| formula | space group | method | result | experimental value |
|---|---|---|---|---|
| monoclinic ZrMo₂O₈ | C2/m, monoclinic | DFT-HSE06 | calculated smallest direct gap 4.43 eV; bandgap calculated with spin–orbit coupling (SOC) 4.28 eV | - |
| Bi3O2S3 | I4/mmm | DFT-HSE06 | calculated smallest direct gap 0.84 eV; bandgap calculated with spin–orbit coupling (SOC) 0.38 eV | - |
| monoclinic Mg₃Al₁₄O₂₄ | Cm, monoclinic | DFT-HSE06 | calculated smallest direct gap 6.59 eV | - |
| rhombohedral CuFeO₃ | R3̄, rhombohedral | DFT-HSE06 | calculated smallest direct gap 1.88 eV; volumetric mass density 5.74 g/cm^3; energy relative to the most stable decomposition products 155 meV per atom | - |
| monoclinic KAgBi₂O₄ | C2, monoclinic | DFT-HSE06 | calculated smallest direct gap 2.13 eV; bandgap calculated with spin–orbit coupling (SOC) 2.09 eV | - |
| full-Heusler Sr₂AuBi | - | DFT-r2SCAN | calculated smallest direct gap 0.78 eV; bandgap calculated with spin–orbit coupling (SOC) 0.46 eV | - |
| rock-salt BaS | Fm3̄m, cubic | DFT-r2SCAN | calculated smallest direct gap 2.70 eV | smallest direct gap 3.94 eV (NaCl structure, 2 K, at X) |
| β-Rb₂C₂O₄ | - | DFT-HSE06 | calculated smallest direct gap 4.69 eV; bandgap calculated with spin–orbit coupling (SOC) 4.69 eV | - |